First-principles data

Crystal & Space group & System & Method & Result \\
\hline
SnS & Pnma & +2% uniaxial strain along [001] & DFT (PBEsol) & longest Sn–neighbour distance in the first coordination sphere 2.663 Å; average lateral strain -0.593 % \\
SnMoO4 & Cmmm, #65 & +1.5% biaxial strain in the (001) plane & DFT (PBE) & longest Sn–neighbour distance in the first coordination sphere 2.144 Å; ε_⊥ (normal to the (001) plane) -0.988 % \\
α-WSnO4 & - & - & DFT (PBEsol) & longest Sn–neighbour distance in the first coordination sphere 2.352 Å \\
SnO & Cmc21 & at 0.5 GPa & PBE+D3(BJ) & longest Sn–neighbour distance in the first coordination sphere 2.420 Å; ΔV/V -1.781 % \\
SnWO5 & Pm, #6 & -1.5% biaxial strain in the (001) plane & DFT (PBEsol) & longest Sn–neighbour distance in the first coordination sphere 2.175 Å; ε_⊥ (normal to the (001) plane) 0.450 % \\
SnGe3Si2N8 & Pm & +1.2% biaxial strain in the (001) plane & r2SCAN meta-GGA & longest Sn–neighbour distance in the first coordination sphere 2.008 Å; ε_⊥ (normal to the (001) plane) -0.821 % \\
GePb3C3Sn & Pmm2, #25 & - & r2SCAN meta-GGA & longest Sn–neighbour distance in the first coordination sphere 2.243 Å \\
Sn4AsF4Cl & Cm, #8 & +2% biaxial strain in the (010) plane & rev-vdW-DF2 & longest Sn–neighbour distance in the first coordination sphere 2.953 Å; ε_⊥ (normal to the (010) plane) -1.037 % \\
SnGeSeS3 & P1, #1 & -1% uniaxial strain along [001] & DFT (PBEsol) & longest Sn–neighbour distance in the first coordination sphere 2.539 Å; average lateral strain 0.412 % \\
SnSi3CGe3 & Cm, #8 & +2% uniaxial strain along [100] & DFT (PBEsol) & longest Sn–neighbour distance in the first coordination sphere 2.262 Å; average lateral strain -0.488 % \\
SnSSe & Cm & +1.2% biaxial strain in the (100) plane & PBE+D3(BJ) & longest Sn–neighbour distance in the first coordination sphere 2.737 Å; ε_⊥ (normal to the (100) plane) -1.185 % \\
Si3Ge2Sn & Imm2, #44 & -2.4% biaxial strain in the (001) plane & r2SCAN meta-GGA & longest Sn–neighbour distance in the first coordination sphere 2.573 Å; ε_⊥ (normal to the (001) plane) 1.794 % \\